DFT results

Crystal & Symmetry & Method & Result \\
\hline
monoclinic NaRuH2Cl8 & C2/m & hybrid DFT (HSE06) & calculated E_g (direct) 1.73 eV \\
KCrGeS3 & P21/m & hybrid DFT (HSE06) & calculated energy band gap 1.37 eV \\
triclinic CuClF2 & P-1 & r2SCAN+rVV10 & n(Cu 3d) per atom summed over filled states 9.1; Cu 3d-band center vs. VBM (occupied states) -2.44 eV; n(Cl 3p) per atom summed over filled states 4.8; Cl 3p-band center vs. VBM (occupied states) -2.71 eV; n(F 2p) per atom summed over filled states 5.7; F 2p-band center vs. VBM (occupied states) -4.73 eV \\
Fe6OF11 & P1 & r2SCAN+U & calculated energy band gap 1.16 eV \\
filled skutterudite NpFe4P12 & - & hybrid DFT (HSE06) & calculated energy band gap 0.63 eV \\
Ba3Sc2Bi4 & C2/m & r2SCAN+rVV10 & real part of the dielectric constant at a wavelength of 633 nm 11; imaginary part of the dielectric function at 633 nm 8.8 \\
Ca3Ni6IrB2 & R-3m & DFT (r2SCAN) & R(450 nm) 50 %; R(550 nm) 53 %; R(633 nm) 59 %; R(650 nm) 59 % \\
MoPd12Ga3 & P4/mmm & DFT (r2SCAN) & principal EFG component V_zz at the Mo site 1.27 ×10²¹ V/m²; EFG asymmetry (Mo) 0.00; modulus of the molybdenum nuclear quadrupole coupling e²Qq/h 0.676 MHz; max. NQR freq. (Mo) 0.203 MHz \\
Mg5Pd2Pt & Pbam & DFT (r2SCAN) & mean atoms-in-molecules (AIM) charge on Mg 1.54 e; mean atoms-in-molecules (AIM) charge on Pd -2.33 e; mean atoms-in-molecules (AIM) charge on Pt -3.02 e \\
Y2ZnAl3 & P63/mmc & DFT (r2SCAN) & principal EFG component V_zz at the Al site 1.15 ×10²¹ V/m²; EFG asymmetry (Al) 0.75; modulus of the aluminum nuclear quadrupole coupling e²Qq/h 4.07 MHz; max. NQR freq. (Al) 1.12 MHz \\
Tl3OsCl7 & Cm & r2SCAN+rVV10 & n(Tl 6s) per atom summed over filled states 1.9; Tl 6s-band center vs. VBM (occupied states) -4.15 eV; n(Tl 6p) per atom summed over filled states 0.8; n(Os 5d) per atom summed over filled states 6.1; Os 5d-band center vs. VBM (occupied states) -3.60 eV; n(Cl 3p) per atom summed over filled states 5.3 \\
orthorhombic Ag5(SeO4)F2 & Amm2 & DFT (r2SCAN) & PDOS(E_F) of silver 4d orbitals per eV per atom of Ag 0.005; PDOS(E_F) of selenium 4p orbitals per eV per atom of Se 0.006; PDOS(E_F) of oxygen 2p orbitals per eV per atom of O 0.043; PDOS(E_F) of fluorine 2p orbitals per eV per atom of F 0.021 \\
monoclinic BaSiO3 (barium metasilicate) & P21/c & DFT (r2SCAN) & minimum Si–O interatomic distance 1.60 Å; minimum Ba–O interatomic distance 2.62 Å \\
trigonal BaMgCr2O8 & P-3m1 & DFT (r2SCAN) & electron mass m* in the basal (ab) plane 5.1 m_0; effective mass of electrons along the crystallographic c axis 8.1 m_0 \\
trigonal ZnIn2Se4 (zinc indium selenide) & P3m1 & r2SCAN+rVV10 & n(Zn 3d) per atom summed over filled states 10; Zn 3d-band center vs. VBM (occupied states) -6.17 eV; n(In 5s) per atom summed over filled states 1.0; In 5s-band center vs. VBM (occupied states) -6.74 eV; n(In 5p) per atom summed over filled states 1.6; n(Se 4p) per atom summed over filled states 4.7 \\
triclinic C13H28N2O13 & P1 & r2SCAN+rVV10 shifted to the HSE06 gap & refractive index at 589 nm in a direction 38° from the b axis 1.56; 589 nm refractive index along an indicatrix axis inclined at 39° to a 1.59; refractive index at 47° from [001] at a wavelength of 589 nm 1.61 \\
tetragonal Y2Au4ZnGa3 & P-4m2 & DFT (r2SCAN) & n(Ga 4s) per atom summed over filled states 1.3; occupied Ga 4s band center relative to the Fermi level -6.94 eV; n(Ga 4p) per atom summed over filled states 2.7; occupied Ga 4p band center relative to the Fermi level -3.27 eV \\
orthorhombic Ba3WN4 & Pmn21 & DFT (r2SCAN) & VB1–VB2 splitting 0.22 eV \\
rhombohedral Ba2Zn17 & R-3m & DFT (r2SCAN) & PDOS(E_F) of barium 5d orbitals per eV per atom of Ba 0.85; PDOS(E_F) of zinc 3d orbitals per eV per atom of Zn 0.006 \\
tetragonal Ag2BeSiTe4 & I-4 & hybrid DFT (HSE06) & calculated energy band gap 1.70 eV \\
RbYbSb & P4/nmm & r2SCAN+rVV10 & electron effective mass for density of states calculations 1.1 m_0; N_c at 300 K 2.9e+19 per cm³; energy separation to the next conduction band 0.00 eV; VB1–VB2 splitting 0.00 eV \\
monoclinic RuPtSb6 & C2/m & r2SCAN+rVV10 & volume 25.3 Å^3/atom \\
Mg4FeO5 & P-1 & r2SCAN+U & bulk-to-shear modulus ratio 1.45; v_l 8.90 km s⁻¹; transverse elastic wave velocity v_t 5.34 km s⁻¹; average elastic wave velocity v_m 5.90 km s⁻¹; Debye temperature (Θ_D) 830 K; minimum lattice thermal conductivity κ_min 2.4 W m-1 K-1 \\
monoclinic NdSeS & P21/c & DFT (r2SCAN) & ΔH_f -1.97 eV atom⁻¹ \\